DFT results

Mn4Fe3Sb3 in P-3m1; r²SCAN+rVV10; net magnetic moment μ: 2.26 μ_B/atom
MgTiTe in P4/nmm, tetragonal; r²SCAN+rVV10; formation energy: -0.63 eV/atom
RbSrI₃ in Cmcm, orthorhombic; diffusion Monte Carlo on cohesion (with LDA's fixed nodes, against r²SCAN); ΔE_coh (DMC − DFT): 0.11 eV/atom
Mn₂WO₅ in Immm, orthorhombic; r²SCAN+U; volumetric mass density: 5.55 g cm⁻³; energy relative to competing phases: 204 meV/atom
BaLaMn2O5 in P4/nmm; r²SCAN+U; modulus of rigidity: 67 GPa; E: 171 GPa
KF₃ in I4/mcm, tetragonal; HSE06 hybrid DFT; formation energy: -1.32 eV/atom
LiMoO2 in R-3m; r²SCAN+U; bulk modulus: 101 GPa
Ta₂RhZn in C2/m, monoclinic; r2SCAN meta-GGA; formation energy: -0.29 eV/atom
CoFe₄B₁₂N₁₂Se₃S₂ in C2/m, monoclinic; r2SCAN meta-GGA; formation energy: -1.08 eV/atom
GeTeS in P-4; r²SCAN+rVV10; formation energy: -0.20 eV/atom
LuScVFe₃ in P2₁3, cubic; r2SCAN meta-GGA; largest local moment: 2.61 μ_B; saturation magnetization: 0.36 T; absolute spin polarisation at the Fermi level: 14 %
V12Cu3Ga4AlN4 in P1, (011) surface; r2SCAN meta-GGA; surface energy: 2.55 J m-2
Cu3Au-type Mn₃Ge, (111) facet; r2SCAN meta-GGA; surface energy: 1.33 J m-2
BaCdPF in P4/nmm, (201) surface; r2SCAN meta-GGA; surface energy: 0.70 J m-2
Sn₂O₄Se in P-3m1, trigonal; r²SCAN+rVV10 (remark: the magnetic order is undecided); largest local moment: 0.37 μ_B; saturation magnetization: 0.05 T; absolute spin polarisation at the Fermi level: 52 %; ferromagnetic stabilization energy relative to the lowest competing magnetic order: 0.0 meV per magnetic atom
CaZn₂CoTe₄ in Pmn2₁, orthorhombic; r2SCAN meta-GGA; volumetric mass density: 5.29 g cm⁻³; energy relative to competing phases: 54 meV/atom; cohesive energy: 3.10 eV/atom
AgInSn₂SiN₄ in P2₁/c, monoclinic; r²SCAN+rVV10; volume per atom: 16.0 A^3/atom
Ag₃V₄O₁₂ in C2, monoclinic; r2SCAN meta-GGA; computed energy gap: 0.00 eV
Ag₄ZnS₃ in Pm, monoclinic; r²SCAN+rVV10; formation energy: -0.29 eV/atom
Zn₂AsN₃ in Cmc2₁, orthorhombic; HSE06 hybrid DFT; computed smallest direct gap: 3.11 eV; computed band gap including spin-orbit coupling: 2.98 eV
HfNbCu2 in Pm; r2SCAN meta-GGA; formation energy: -0.09 eV/atom
La₂Ni₁₇ in P6/mmm, hexagonal, double counting: fixed, bands: r2scan, kelvin: 600; r²SCAN+DMFT at 600 K with a fixed double counting; share of the density of states projected onto magnetic ions at the poorer gap edge in dynamical mean-field theory (0 if there is no gap or a wide band sets it): 0.00 %
ErFeZn2 in P-3m1; r2SCAN meta-GGA; volumetric mass density: 8.47 g cm⁻³; energy relative to competing phases: 81 meV/atom; density of states at the Fermi energy: 0.60 per eV per atom
Mn3RhSi in P213, element: N; r2SCAN meta-GGA; computed bandgap of the N-filled structure: 0.00 eV
InTeSe2 in P42212; r²SCAN+rVV10; volumetric mass density: 5.27 g cm⁻³; cohesive energy: 2.94 eV/atom
α-quartz SiO2 in P3221; the RPA on formation and cohesion (on r²SCAN's orbitals); ACFDT-RPA formation energy: -3.06 eV/atom; RPA cohesive energy: 6.18 eV/atom [lab value: formation enthalpy -910.9 kJ/mol (low quartz (α-quartz), 298 K), cohesive energy 1851 kJ/mol (quartz, 0 K)]
CoFeSe3 in C2/m; r²SCAN+rVV10; volumetric mass density: 6.62 g cm⁻³; energy relative to competing phases: 75 meV/atom; cohesive energy: 3.90 eV/atom; density of states at the Fermi energy: 0.33 per eV per atom
Sr2Mo3O5 in I4/mmm; r2SCAN meta-GGA; net magnetic moment μ: 0.00 μ_B/atom
MnAlZr2O5N in P31m; r²SCAN+U; formation energy: -2.88 eV/atom
LiLaTc₂O₆ in R3, rhombohedral; r2SCAN meta-GGA; computed energy gap: 1.36 eV
BaYNiO₄ in Pnma, orthorhombic; HSE06 hybrid DFT; computed energy gap: 2.03 eV
ZnInSbPo in R3m, rhombohedral; r²SCAN+rVV10; bulk modulus: 40 GPa